Simulation summary

PBE0@PBE predicts that Ga2AlB3P6 (Amm2) has a computed smallest direct gap of 2.173 eV.
HSE06@PBE predicts that an atomically thin sheet of Sn2MgO3 (uniaxial strain of +4% parallel to the shortest primitive vector) has a computed smallest direct gap of 3.297 eV.
PBE0 predicts that rock-salt GeTe (at 2 GPa) (remark: doubtful: the step to a band edge, which was taken from another method's bands, may not hold here) has a computed smallest direct gap of 0.768 eV.
HSE06@PBE gives B1 MgS a computed smallest direct gap of 4.743 eV.